First-principles data

At the r²SCAN + harmonic transition-state theory level, a dangling bond of As3≡Ga• type near the In₀.₅Ga₀.₅As(110)/Al₂O₃ interface (0.8 Å into the In0.5Ga0.5As from interface 2, the lower (110) face of In0.5Ga0.5As against Al2O3, total charge 0, reaction: Ga-H → bare Ga + H in a nearby bond) (remark: one path at one site in one model; the bonds that change differ from those named; the products have a lower arrangement; only H's modes are counted; no tunnelling; not checked against measurements) shows a kinetic isotope effect on the reverse rate, hydrogen over deuterium (at 125 °C) of 2.0 and a kinetic isotope effect on the reverse rate, hydrogen over deuterium (at 400 °C) of 1.6. At the r²SCAN + harmonic transition-state theory level, Si_2O≡Si dangling bond near the Si(001)/HfO₂ interface (0.6 Å into the Si from interface 2, the lower (001) face of Si against HfO2, total charge 0, reaction: Si• + H2O → Si-OH + H) (remark: one path at one site in one model; the released atom ends up bonded, not free; more than one step, with one saddle converged; only H's modes are counted; no tunnelling; not checked against measurements) shows a kinetic isotope effect on the reverse rate, hydrogen over deuterium (at 125 °C) of 2.1 and a kinetic isotope effect on the reverse rate, hydrogen over deuterium (at 400 °C) of 1.7. According to r²SCAN + harmonic transition-state theory, an O vacancy close to the o-Hf₀.₅Zr₀.₅O₂(100)/a-Al₂O₃ heterointerface (0.1 Å into the orthorhombic Hf0.5Zr0.5O2 from interface 2, total charge +1, reaction: H in the O vacancy → the vacancy + H on a nearby anion) (remark: one path at one site in one model; the products have a lower arrangement; only H's modes are counted, with one too many at the saddle; no tunnelling; not checked against measurements) has a kinetic isotope effect on the reverse rate, hydrogen over deuterium (at 125 °C) of 2.4 and a kinetic isotope effect on the reverse rate, hydrogen over deuterium (at 400 °C) of 1.6. At the r²SCAN + harmonic transition-state theory level, a Si dangling bond (backed by three Si) near the interface of SiO2 on Si(001) (model 3) (0.8 Å into the Si from interface 2, total charge 0, reaction: Si• + NH3 → Si-NH2 + H) (remark: one path at one site in one model; the bonds that change differ from those named; the released atom ends up bonded, not free; the products have a lower arrangement; only H's modes are counted; no tunnelling; not checked against measurements) shows a kinetic isotope effect on the reverse rate, hydrogen over deuterium (at 125 °C) of 2.2 and a kinetic isotope effect on the reverse rate, hydrogen over deuterium (at 400 °C) of 1.7. At the r²SCAN + harmonic transition-state theory level, a Si dangling bond (backed by two N and one O) near the interface of Si2N2O on Si(001) (3.4 Å into the amorphous Si2N2O from interface 2, total charge 0, reaction: Si• + HF → Si-F + H) (remark: one path at one site in one model; the released atom ends up bonded, not free; an end point may not be fully relaxed; more than one step, with one saddle converged; only H's modes are counted; no tunnelling; not checked against measurements) shows a kinetic isotope effect on the reverse rate, hydrogen over deuterium (at 125 °C) of 1.9 and a kinetic isotope effect on the reverse rate, hydrogen over deuterium (at 400 °C) of 1.6. At the r²SCAN + harmonic transition-state theory level, a near-interface Si dangling bond backed by three O, SiO₂ on Si₀.₅Ge₀.₅(001) strained to Si (3.6 Å into the amorphous SiO2 from interface 2, total charge 0, reaction: Si-H + H2O → Si-OH + H2) (remark: one path at one site in one model; an end point may not be fully relaxed; the products have a lower arrangement; only H's modes are counted; no tunnelling; not checked against measurements) shows a kinetic isotope effect on the reverse rate, hydrogen over deuterium (at 125 °C) of 1.7 and a kinetic isotope effect on the reverse rate, hydrogen over deuterium (at 400 °C) of 1.9. According to r²SCAN + harmonic transition-state theory, a dangling bond of N3≡Ga• type near the Al₀.₂₅Ga₀.₇₅N(0001)/Al₂O₃ interface (0.9 Å into the Al0.25Ga0.75N from interface 1, the Ga face, (0001), of Al0.25Ga0.75N against Al2O3, total charge 0, reaction: among the atoms of Ga-F + H2O, a step that breaks Ga-F, O-Al, Al-F and O-H and forms O-H, Al-O and Al-F) (remark: one path at one site in one model; a more direct path may be much lower; only H's modes are counted; no tunnelling; not checked against measurements) has a kinetic isotope effect on the reverse rate, hydrogen over deuterium (at 125 °C) of 1.2 and a kinetic isotope effect on the reverse rate, hydrogen over deuterium (at 400 °C) of 1.2.